## Sr$_{2}$NbO$_{4}$ (strontium niobium oxide) [I4/mmm, No. 139], (100) slab, 8.0 Å film
HSE06 results
density of electronic states g(E) within roughly 0.2 eV on either side of the Fermi level: 0.222 states/eV per atom

## Ba$_{2}$SrAg$_{3}$O$_{6}$ (barium strontium silver oxide) [C2/m, No. 12]
PBEsol results
remark: doubtful: it relaxed to a cell whose proportions differ from the given one's by over 8%
polycrystalline longitudinal elastic wave velocity v$_{l}$: 4.919 km s⁻¹
polycrystalline shear wave velocity: 2.718 km s⁻¹
Θ$_{D}$ (elastic): 360.1 K

## Ga$_{5}$NAs$_{4}$ [Imm2, No. 44], neutral arsenic vacancy (site 2 of 2), 30-atom cell, from the pure elements
LDA results
remark: doubtful: it includes the strain energy of another functional's geometry
defect formation energy: 2.8 eV

## TiFeSi (titanium iron silicide) [P-62m, No. 189], neutral titanium vacancy, 27-atom cell, from the pure elements
r2SCAN results
defect formation energy: 3.4 eV